an intermediate of the gas-phase ligand exchange TaF5 + AlCl3 → TaClF4 + AlCl2F, singlet, with both the old and the new bonds by ωB97X-D3(BJ) → aluminum–fluorine distance for the bond that the reaction forms 1.79 Å, Mayer bond order of the new Al–F bond made by the reaction 0.64
amorphous InGaZnO4 quenched at 3 K/ps, Zn atom (bonded to 4 O; to 5 O without the defect; 3.33 Å from the defect) at interstitial H (charge +1; as a hydroxyl; nearest metals Ga at 2.3 Å, Ga at 2.7 Å, In at 2.8 Å, Zn at 2.9 Å and In at 3.0 Å) by r²SCAN (remark: such values missed their lab check; a learned potential made the glass; includes a lasting rearrangement of the glass) → QCC C_Q for Zn-67 23.5 MHz, electric field gradient asymmetry parameter 0.08